Within r2SCAN, La4RuAu3 [Pm, no. 6] is found to have a n(La 5d) per atom summed over filled states of 2.2, an occupied La 5d band center relative to the Fermi level of -2.18 eV, a n(La 4f) per atom summed over filled states of 0.2, an occupied La 4f band center relative to the Fermi level of -2.08 eV, a n(Ru 4d) per atom summed over filled states of 7.4 and an occupied Ru 4d band center relative to the Fermi level of -1.89 eV. Within r2SCAN, ErAu2In [Fm-3m] is found to have a n(In 5p) per atom summed over filled states of 2.5 and an occupied In 5p band center relative to the Fermi level of -3.25 eV. Ca2Au12Zn5 [R-3m] was studied in r2SCAN, where its n(Au 5d) per atom summed over filled states equals 9.8, its occupied Au 5d band center relative to the Fermi level equals -4.73 eV, its n(Zn 3d) per atom summed over filled states equals 10 and its occupied Zn 3d band center relative to the Fermi level equals -7.76 eV. Within r2SCAN, Ba2PtGaO6 [R-3m, no. 166] is found to have a n(Ga 4p) per atom summed over filled states of 0.7, an occupied Ga 4p band center relative to the Fermi level of -4.42 eV, a n(O 2p) per atom summed over filled states of 5.1 and an occupied O 2p band center relative to the Fermi level of -2.65 eV. Within r2SCAN, Ni6Pt12Cu [R-3, no. 148] is found to have a n(Ni 3d) per atom summed over filled states of 8.7, an occupied Ni 3d band center relative to the Fermi level of -2.08 eV, a n(Pt 5d) per atom summed over filled states of 9.0, an occupied Pt 5d band center relative to the Fermi level of -3.59 eV, a n(Cu 3d) per atom summed over filled states of 9.7 and an occupied Cu 3d band center relative to the Fermi level of -2.51 eV. Fr3Ni2O4 [P21/m] was studied in r²SCAN+U, where its n(Ni 3d) per atom summed over filled states equals 8.3, its centre of gravity of the occupied Ni 3d states with respect to the top of the valence band equals -2.63 eV, its n(O 2p) per atom summed over filled states equals 5.1 and its centre of gravity of the occupied O 2p states with respect to the top of the valence band equals -2.81 eV. RhAuSb4 [P2_1/c, no. 14] was studied in r2SCAN, where its n(Sb 5p) per atom summed over filled states equals 3.3 and its occupied Sb 5p band center relative to the Fermi level equals -3.13 eV. Within r2SCAN, Ga7Al3 [C2/m, no. 12] is found to have a n(Ga 4s) per atom summed over filled states of 1.2, an occupied Ga 4s band center relative to the Fermi level of -5.42 eV, a n(Ga 4p) per atom summed over filled states of 1.9, an occupied Ga 4p band center relative to the Fermi level of -4.53 eV, a n(Al 3p) per atom summed over filled states of 1.8 and an occupied Al 3p band center relative to the Fermi level of -4.86 eV. Ba8Pd2In [C2/m] was studied in r2SCAN, where its n(Ba 5p) per atom summed over filled states equals 6.0, its occupied Ba 5p band center relative to the Fermi level equals -14.48 eV, its n(Pd 4d) per atom summed over filled states equals 9.7, its occupied Pd 4d band center relative to the Fermi level equals -2.78 eV, its n(In 5s) per atom summed over filled states equals 1.7 and its occupied In 5s band center relative to the Fermi level equals -4.83 eV. Within r2SCAN, CuScW2O8 [P-1] is found to have a n(O 2p) per atom summed over filled states of 4.9 and a centre of gravity of the occupied O 2p states with respect to the top of the valence band of -5.08 eV. Within r2SCAN, BaN2 [I4/mmm] is found to have a n(Ba 5p) per atom summed over filled states of 5.9, an occupied Ba 5p band center relative to the Fermi level of -13.75 eV, a n(N 2p) per atom summed over filled states of 3.6 and an occupied N 2p band center relative to the Fermi level of -5.48 eV. Within r2SCAN, FeAl [Cmmm, no. 65] is found to have a n(Fe 3d) per atom summed over filled states of 6.8, an occupied Fe 3d band center relative to the Fermi level of -2.59 eV, a n(Al 3p) per atom summed over filled states of 2.5 and an occupied Al 3p band center relative to the Fermi level of -4.12 eV. Within r²SCAN+rVV10, Tl2PbZnBr6 [P1, no. 1] is found to have a n(Tl 6s) per atom summed over filled states of 2.0, a centre of gravity of the occupied Tl 6s states with respect to the top of the valence band of -3.31 eV, a n(Tl 6p) per atom summed over filled states of 0.8, a n(Pb 6s) per atom summed over filled states of 2.0, a centre of gravity of the occupied Pb 6s states with respect to the top of the valence band of -6.30 eV and a n(Pb 6p) per atom summed over filled states of 1.4. Within r²SCAN+rVV10, C10H8Br2N2Pd [C2/c] is found to have a n(C 2p) per atom summed over filled states of 2.7, a centre of gravity of the occupied C 2p states with respect to the top of the valence band of -5.31 eV, a n(Br 4p) per atom summed over filled states of 5.5 and a centre of gravity of the occupied Br 4p states with respect to the top of the valence band of -1.28 eV. Within r²SCAN+rVV10, Ag2Sb3Te3Se2 [I4/mmm, no. 139] is found to have a n(Ag 4d) per atom summed over filled states of 9.8, an occupied Ag 4d band center relative to the Fermi level of -4.04 eV, a n(Sb 5s) per atom summed over filled states of 1.9, an occupied Sb 5s band center relative to the Fermi level of -9.17 eV, a n(Sb 5p) per atom summed over filled states of 2.8 and a n(Te 5s) per atom summed over filled states of 1.9. Ni2PdPt3 [P4/mmm, no. 123] was studied in r2SCAN, where its n(Ni 3d) per atom summed over filled states equals 8.7, its occupied Ni 3d band center relative to the Fermi level equals -2.21 eV, its n(Pd 4d) per atom summed over filled states equals 9.3, its occupied Pd 4d band center relative to the Fermi level equals -2.73 eV, its n(Pt 5d) per atom summed over filled states equals 9.0 and its occupied Pt 5d band center relative to the Fermi level equals -3.51 eV. Within r2SCAN, La3Ag4Si4 [Immm, no. 71] is found to have a n(Si 3p) per atom summed over filled states of 3.2 and an occupied Si 3p band center relative to the Fermi level of -2.31 eV. Within r2SCAN, Sr3Ni6As4P2 [Immm, no. 71] is found to have a n(Ni 3d) per atom summed over filled states of 8.9, an occupied Ni 3d band center relative to the Fermi level of -2.24 eV, a n(As 4s) per atom summed over filled states of 1.7, an occupied As 4s band center relative to the Fermi level of -11.64 eV, a n(As 4p) per atom summed over filled states of 4.1 and an occupied As 4p band center relative to the Fermi level of -3.71 eV. Cu5Ge2S7 [C2, no. 5] was studied in r2SCAN, where its n(Cu 3d) per atom summed over filled states equals 9.7, its occupied Cu 3d band center relative to the Fermi level equals -2.14 eV, its n(Ge 4s) per atom summed over filled states equals 1.3, its occupied Ge 4s band center relative to the Fermi level equals -10.62 eV, its n(Ge 4p) per atom summed over filled states equals 2.2 and its n(S 3p) per atom summed over filled states equals 4.7. BaGa2Se4 [I422] was studied in r²SCAN+rVV10, where its n(Ba 5p) per atom summed over filled states equals 6.0, its centre of gravity of the occupied Ba 5p states with respect to the top of the valence band equals -12.20 eV, its n(Ga 4s) per atom summed over filled states equals 1.0, its centre of gravity of the occupied Ga 4s states with respect to the top of the valence band equals -6.51 eV, its n(Ga 4p) per atom summed over filled states equals 1.7 and its n(Se 4p) per atom summed over filled states equals 4.7. C9H3F5O2 [P-1, no. 2] was studied in r²SCAN+rVV10, where its n(C 2p) per atom summed over filled states equals 2.4, its centre of gravity of the occupied C 2p states with respect to the top of the valence band equals -5.46 eV, its n(H 1s) per atom summed over filled states equals 0.6, its centre of gravity of the occupied H 1s states with respect to the top of the valence band equals -6.01 eV, its n(O 2p) per atom summed over filled states equals 4.6 and its centre of gravity of the occupied O 2p states with respect to the top of the valence band equals -3.75 eV. Ba5Sm8Mn4O21 [I4/m, no. 87] was studied in r²SCAN+U, where its n(Ba 5p) per atom summed over filled states equals 5.9, its centre of gravity of the occupied Ba 5p states with respect to the top of the valence band equals -12.62 eV, its n(Sm 5d) per atom summed over filled states equals 1.3, its centre of gravity of the occupied Sm 5d states with respect to the top of the valence band equals -3.83 eV, its n(Mn 3d) per atom summed over filled states equals 5.2 and its centre of gravity of the occupied Mn 3d states with respect to the top of the valence band equals -2.97 eV. Within r²SCAN+U+rVV10, AgMnScBr6 [P-31c, no. 163] is found to have a n(Ag 4d) per atom summed over filled states of 9.9, a centre of gravity of the occupied Ag 4d states with respect to the top of the valence band of -2.12 eV, a n(Mn 3d) per atom summed over filled states of 5.2, a centre of gravity of the occupied Mn 3d states with respect to the top of the valence band of -3.42 eV, a n(Sc 3d) per atom summed over filled states of 1.5 and a n(Br 4p) per atom summed over filled states of 5.5. Within r2SCAN, Ta14NbRu [Cmmm, no. 65] is found to have a n(Ta 5d) per atom summed over filled states of 4.0, an occupied Ta 5d band center relative to the Fermi level of -1.82 eV, a n(Nb 4d) per atom summed over filled states of 4.4, an occupied Nb 4d band center relative to the Fermi level of -1.77 eV, a n(Ru 4d) per atom summed over filled states of 7.2 and an occupied Ru 4d band center relative to the Fermi level of -2.75 eV. Within r²SCAN+rVV10, Rb2IrBrCl5 [I4mm, no. 107] is found to have a n(Cl 3p) per atom summed over filled states of 5.4 and an occupied Cl 3p band center relative to the Fermi level of -2.57 eV. Within r²SCAN+rVV10, BiSb3 [Pmm2, no. 25] is found to have a n(Bi 6s) per atom summed over filled states of 1.9, an occupied Bi 6s band center relative to the Fermi level of -11.23 eV, a n(Bi 6p) per atom summed over filled states of 3.0, an occupied Bi 6p band center relative to the Fermi level of -3.40 eV, a n(Sb 5s) per atom summed over filled states of 1.8 and an occupied Sb 5s band center relative to the Fermi level of -9.31 eV. Within r²SCAN+U+rVV10, NaCu2HfCl8 [P-1, no. 2] is found to have a n(Cu 3d) per atom summed over filled states of 9.6, a centre of gravity of the occupied Cu 3d states with respect to the top of the valence band of -2.70 eV, a n(Hf 5d) per atom summed over filled states of 2.4, a n(Cl 3p) per atom summed over filled states of 5.5 and a centre of gravity of the occupied Cl 3p states with respect to the top of the valence band of -3.01 eV. Zn2AsCl [I-42d] was studied in r2SCAN, where its n(Cl 3p) per atom summed over filled states equals 5.7 and its centre of gravity of the occupied Cl 3p states with respect to the top of the valence band equals -4.04 eV. K3Pu3SnS8 [R-3m, no. 166] was studied in r²SCAN+rVV10, where its n(K 3p) per atom summed over filled states equals 6.0, its occupied K 3p band center relative to the Fermi level equals -14.20 eV, its n(Pu 6d) per atom summed over filled states equals 2.0, its n(Pu 5f) per atom summed over filled states equals 5.1, its occupied Pu 5f band center relative to the Fermi level equals -1.09 eV and its n(Sn 5s) per atom summed over filled states equals 1.3. Within r2SCAN, MgTi2Pd4Zn [R-3m, no. 166] is found to have a n(Ti 3d) per atom summed over filled states of 2.8, an occupied Ti 3d band center relative to the Fermi level of -2.28 eV, a n(Pd 4d) per atom summed over filled states of 9.3, an occupied Pd 4d band center relative to the Fermi level of -3.73 eV, a n(Zn 3d) per atom summed over filled states of 10 and an occupied Zn 3d band center relative to the Fermi level of -7.34 eV. Within r2SCAN, AgBiMo4O14 [I4] is found to have a n(Ag 4d) per atom summed over filled states of 9.9, a centre of gravity of the occupied Ag 4d states with respect to the top of the valence band of -0.74 eV, a n(Bi 6s) per atom summed over filled states of 1.8, a centre of gravity of the occupied Bi 6s states with respect to the top of the valence band of -8.07 eV, a n(Bi 6p) per atom summed over filled states of 1.1 and a centre of gravity of the occupied Bi 6p states with respect to the top of the valence band of -5.01 eV. Within r2SCAN, anti-ThCr2Si2-type Ce2BiO2 [I4/mmm, no. 139] is found to have a n(Ce 5d) per atom summed over filled states of 1.4, an occupied Ce 5d band center relative to the Fermi level of -4.27 eV, a n(Ce 4f) per atom summed over filled states of 1.2, an occupied Ce 4f band center relative to the Fermi level of -0.67 eV, a n(Bi 6s) per atom summed over filled states of 1.7 and an occupied Bi 6s band center relative to the Fermi level of -10.39 eV.